Calculated properties

elementary step SiCl3CH3* → SiCl2CH3* + Cl* on the Si-terminated (210) surface of HfSi (cell with b < c < a) | harmonic transition-state theory on optB88-vdW//rev-vdW-DF2 (remark: the same calculation in rev-vdW-DF2 missed its lab check on barriers) | log10 of the forward rate constant in s⁻¹ (200 °C): 9.0 | log10 of the forward rate constant in s⁻¹ (300 °C): 9.6 | log10 of the forward rate constant in s⁻¹ (400 °C): 10.0 | log10 of the backward rate constant in s⁻¹ (300 °C, per site at unit coverages): -7.0 | log10 of the reaction probability per collision from the gas (300 °C): -0.4
dried a-SiO2 substrate with strained Si exposed at the surface and free OH at 1.4 groups/nm², reaction AsH3 → AsH2* + H* (opening one of the surface's Si-O bonds), simulation cell cross-section 1.45 nm² | optB88-vdW//r2SCAN+rVV10 (remark: not checked against measurements; one patch of a glass that a learned potential made; the slab has a lower form) | reaction energy (from the separated reactants to the adsorbed products): -0.73 eV
Al(CH2CHCH2)I2 adsorbed on Al/Rh-terminated RhAl(110) | rev-vdW-DF2 (remark: this method missed its lab check; some starts fell apart, so it may be short-lived) | adsorption energy (negative if bound): -3.51 eV | formation energy (against Al(s), CH4(g), HI(g) and H2(g)): -2.05 eV
amorphous oxide with a metal composition of In:Ga:Zn = 2:1:3, O atom (bonded to 3 Zn at 1.93 Å), melt-quench model no. 2, without defects | r2SCAN with semicore states (remark: such values missed their lab check; a learned potential made the glass) | quadrupole coupling C_Q of ¹⁷O: -1.89 MHz
reduced-density amorphous InGaZnO4 (ρ = 5.53 g cm⁻³), In atom (bonded to 5 O; to 6 O without the defect; 2.73 Å from the defect) at an O vacancy holding one H (charge +1; as H on metal; the missing O was bonded to 2 In and 1 Ga; nearest metals Ga at 2.0 Å, In at 2.1 Å, In at 2.7 Å, Ga at 3.0 Å and Zn at 3.3 Å) | HSE06 on r2SCAN geometries (remark: such values missed their lab check, which had only other elements; a learned potential made the glass) | quadrupole coupling C_Q of ¹¹⁵In: 245 MHz
one fluorine atom incorporated on the cobalt sublattice of CoAl at 0.2 Å below the Al/Co-terminated (110) face, F moves off-site on relaxation | rev-vdW-DF2 (remark: run without spin, though it may be magnetic) | height of F above the clean surface's top atoms: 1.18 Å | displacement of F from the lattice site: 2.23 Å | distance from F to the nearest Al: 1.77 Å | distance from F to the nearest Co: 2.08 Å | Bader charge of F: -0.84 e | largest displacement of a host atom: 0.13 Å
a Si dangling bond (backed by three O) near the interface of SiO2 on Si0.5Ge0.5(001) strained to Si, 3.6 Å into the amorphous SiO2 from interface 2, total charge 0, reaction: Si• + H2O → Si-OH + H | r²SCAN (remark: one path at one site in one model; an end point may not be fully relaxed; not checked against measurements) | reverse barrier: 0.78 eV
gas-phase dissociation MoO2Cl2(SMe2)⁻ → MoO2Cl(SMe2)⁻ + Cl | ωB97M-V//ωB97X-D3(BJ) (remark: not checked against measurements) | dissociation energy at 0 K: 4.02 eV
N on O's site with added H near the interface of amorphous Al2O3 on amorphous InGaZnO4, 2.5 Å into the amorphous InGaZnO4 from interface 1 | TASK (remark: one site in one model; a metastable level in HSE06; the glass itself may hold the carrier; the passivant doesn't stay bonded at the defect; its depth differs with its charge; the same calculation in HSE06 missed its lab check) | transition level above valence band of amorphous InGaZnO4 (+3/+2): 0.58 eV | transition level above valence band of amorphous InGaZnO4 (+2/+1): 0.70 eV
amorphous Al2O3 on amorphous SiO2, Si atom (bonded to 4 O at 1.56 to 1.79 Å; 2.8 Å from the defect's centre; 0.4 Å into the amorphous Al2O3 from the interface) at an O vacancy (charge +2; 0.6 Å into the amorphous Al2O3 from the interface) in a stack | r2SCAN ΔSCF on HSE06 geometries (remark: atoms' shifts narrowly missed their lab check; one small model of the interface; the frozen core made Si's shifts 12% too large in test molecules) | core-level Si 2p binding-energy shift (relative to the same atom without the defect): 2.16 eV
baddeleyite-type hafnium oxide, Hf-site Y, charge +1, spin 1, about C1 symmetry, nucleus: Hf with 7 O at 2.04 to 2.22 Å, 2.14 Å from the atom with the most spin | DD-PBE0 on HSE06 geometries (remark: a lower, rearranged state exists; the isotropic part lacks core polarization) | isotropic ¹⁷⁷Hf hyperfine coupling a: -8.95 MHz | axial ¹⁷⁷Hf hyperfine coupling b (A∥ = a + 2b): -0.38 MHz
He–Mg pair (neutral atoms, isolated), lowest state identified, atoms colliding head-on, vs. initial relative kinetic energy | scalar-relativistic PBE0 (remark: not checked against measurements) | distance of closest approach (at 1000 eV): 0.1528 Å | distance of closest approach (at 3000 eV): 0.0742 Å